Task: estimate the r²SCAN ΔSCF on HSE06 geometries result for an O atom (bonded to 3 Hf at 1.97 to 2.27 Å; 3.6 Å into the amorphous HfO2 from the SiO2/HfO2 interface nearest the channel's lower face) in a stack of HfO₂/SiO₂/strained-Si₀.₅Ge₀.₅(001) stack (Si in-plane lattice parameter) (remark: atoms' shifts narrowly missed their lab check; one small model of the interface; the alloy is an ordered stand-in; a final state kept from drawing electrons into an empty level; includes this model's interface dipole).
Answer: O 1s binding energy shift with respect to the average peak position within the amorphous SiO₂ on the upper surface of the channel -1.42 eV

Q: What does HSE06 give for the Cu interstitial (Cuᵢ) in silicon carbodiimide nitride (Si₂CN₄) [Aea2, orthorhombic] (remark: a lower state may be missing; less sure for a partly filled d or f shell; the carriers may be the host's own; a charge may not be stable; the host's gap may be too narrow; this method missed its lab check)?
A: The transition level ε(-/2-) measured from the VBM is 4.52 eV, the transition level ε(-/2-) measured down from the CBM is 1.26 eV, the transition level ε(2-/3-) measured from the VBM is 4.85 eV and the transition level ε(2-/3-) measured down from the CBM is 0.94 eV.